First-principles data

compound, space group, system, method, remark, result
C54 TiSi2, Fddd, "Mg substituting for Ti, 6.25% Mg", r2SCAN, -, DOS within ~0.4 eV of EF 0.330 states/eV per atom
Si4GeSn3, Pmm2, "neutral Ge vacancy, 32-atom cell, from the pure elements", optB88-vdW, doubtful: it includes the strain energy of another functional's geometry, formation energy E_f 1.35 eV
Ca2O4Zr, "Pbam, no. 55", "(100) surface, 5.7 Å slab", r2SCAN+D3(BJ)-ATM, -, γ_surf 1.72 J/m2
BPd2, "Pnnm, no. 58", "(010) surface, 5.1 Å slab", r2SCAN, -, γ_surf 1.75 J/m2
Al4PAs3, R3m, "neutral Al vacancy (site 1 of 4), 32-atom cell, from the pure elements", PBEsol, doubtful, formation energy E_f 4.57 eV
monteponite (cadmium oxide), -, "substitutional Er impurity at the Cd site, 1 out of 16", LDA+U+SOC, -, DOS within ~0.4 eV of EF 0.070 states/eV per atom; net magnetic moment of the simulation cell (spin only) 2.7 μ_B; highest spin moment of any atom 2.664 μ_B; maximum absolute site-resolved orbital moment m_orb 3.886 μ_B
S5Sc5Si, "C2/m, no. 12", -, r2SCAN+D3(BJ), -, E_form -2.05 eV per atom
B8Co7Ni, "Pm, no. 6", "neutral O in an interstitial position, simulation box of 32 atoms", PBEsol, "doubtful: the average over energy may be far from the value at the Fermi level itself, and can even change the other way", DOS within ~0.4 eV of EF 0.391 states/eV per atom
rutile VO2, P42/mnm, "(100) surface, 11.3 Å film", r2SCAN, -, γ_surf 0.73 J/m2
Al3Ba4Ca8Pb, "Cm, no. 8", -, PBEsol, -, E_form -0.17 eV per atom
AgAl, "C2/m, no. 12", "(100) surface, 12.2 Å slab", vdW-DF-C09, -, DOS within ~0.2 eV of EF 0.377 states/eV per atom
Al8Ir2Mo, "Immm, no. 71", "neutral O in an interstitial position, simulation box of 44 atoms", r2SCAN, -, max. displacement of host atoms 0.285 Å
L12 AuCu3, -, -, HSE06, -, DOS within ~0.4 eV of EF 0.225 states/eV per atom
Ag3I4Li, "I-42m, no. 121", "neutral antisite Li on the Ag sublattice (site 1 of 2), 32-atom supercell, elemental reference states", optB88-vdW, doubtful: it includes the strain energy of another functional's geometry, formation energy E_f -2.21 eV
chalcopyrite-type zinc germanium phosphide, -, "substitutional B impurity at the Ge site, 1 out of 8", r2SCAN, -, lattice constant a 5.384 Å; unit cell dimension c 10.62 Å; average distance from the dopant site to its 4 nearest neighbors 2.038 Å; change in average atomic volume -3.353 %
CrSeBr, -, "S substituting for Se in a sheet, 1 in 12", HSE06, -, substitution energy E_sub -0.26 eV
FLiPbTe, "P4/nmm, no. 129", -, r2SCAN, -, volume per atom 22.1 Å³/atom
Al2C4Mo3Ta3, "P-3m1, no. 164", "neutral Ta vacancy defect (3-fold site), simulation box of 48 atoms", HLE17, "doubtful: the cells may differ in a second way, such as a distortion that only some of them made, so their differences needn't come from the stated change", DOS within ~0.4 eV of EF 0.488 states/eV per atom
Fe2P2TaV, "Pmn21, no. 31", -, PET-OMat-S (machine-learned potential), -, volume per atom 12.1 Å³/atom
AuMg3Zn8, "R3m, no. 160", -, r2SCAN+SOC, -, E_form -0.15 eV per atom
NiSiZr, "Imm2, no. 44", -, MS1, doubtful: it includes the strain energy of another functional's geometry, E_form -0.81 eV per atom
GeSi5Ta3, -, "(001)-oriented film, approximately 13 Å in thickness, {0001}-oriented in the parent hexagonal frame, gallium in place of the outermost silicon", PBEsol, -, DOS within ~0.2 eV of EF 0.445 states/eV per atom
Cr3Si-type GeV3, -, "substitutional Pd impurity at the Ge site, 1 out of 8", PBEsol, -, substitution energy E_sub 0.86 eV
beta-lead dioxide, -, "(110) surface, 10.6 Å slab", optB86b-vdW, -, ionisation energy 7.37 eV